Computed values

DD-PBE0 on HSE06 geometries predicts that Al on Mg's site next to N on O's site in MgO (Fm-3m) (charge +1, spin 1/2, about C2v symmetry, nucleus: Mg with 5 O at 2.05 to 2.13 Å and 1 N at 2.16 Å, 2.16 Å from the atom with the most spin, mean of 4 alike) has an e²qQ/h for ²⁵Mg of 1.38 MHz and a N↑ − N↓ in the atom's Voronoi cell of 0.016 electrons.